{"compound": "Y2IrO6", "space_group": "P21/c", "method": "r²SCAN", "elastic shear modulus [GPa]": 40, "E [GPa]": 100}